{"formula": "theta-phase CuAl2, (112)[1-10] symmetric tilt GB, W on Cu site", "case": "segregation site: most compressed Cu, boundary area per solute atom = 0.83 nm²", "xc": "r²SCAN", "remark": "not checked against measurements", "segregation energy from substitutional solution in the CuAl2 bulk (negative when the solute is bound) [eV]": -0.60}